## Hg4MgSe5 (space group No. 22), phosphorus incorporated on the selenium sublattice (site 1 of 3), 1/15 substitution
r²SCAN results
lattice constant a: 6.113 Å
lattice constant b: 6.142 Å
lattice constant c: 30.47 Å
mean distance from the doped site to its 4 nearest neighbours: 2.463 Å
change in volume per atom: -1.218 %

## AlPd2Sr (space group No. 166), barium incorporated on the strontium sublattice, 1/8 substitution
r²SCAN results
lattice constant a: 4.352 Å
lattice constant c: 16.34 Å
mean distance from the doped site to its 14 nearest neighbours: 3.512 Å
change in volume per atom: 0.972 %